First-principles data

Zn3STe2 (Imm2)
functional: r2SCAN meta-GGA
static ε_r: 10

Li1 Rb1 S2 Zn1 (C2/c, no. 15), (100) in-plane biaxial strain of +4.5%
functional: DFT (PBEsol)
static ε_r: 11

ordered MgAs0.5P1.5 (C2, no. 5)
functional: DFT (PBEsol)
remark: doubtful
static ε_r: 14

K2CaCd2Te4 (C2/m)
functional: r2SCAN meta-GGA
static ε_r: 12